DFT results

| Formula | System | Functional | Remark | Ground-state IAO charge of Ga [e] |
|---|---|---|---|---|
| pseudomorphic Al0.5Ga0.5N on GaN(0001) | Ga atom (bonded to 4 N at 1.95 to 1.97 Å; 1.0 Å into the Al0.5Ga0.5N from the interface at the N face (000-1) of GaN) in a stack | DFT-HSE06 | one small model of the interface; the alloy is an ordered stand-in | 0.85 |
| Al₂O₃ on InGaZn₄O₇ (both amorphous) | Ga atom (bonded to 3 O at 1.86 to 1.89 Å and 1 N at 1.88 Å; bonded to the added N; 0.4 Å into the amorphous Al2O3 from the interface) at an O vacancy with added NH (charge 0; at the interface) in a stack | DFT-HSE06 | one small model of the interface; includes a wider rearrangement of the stack; atoms move off their sites | 1.08 |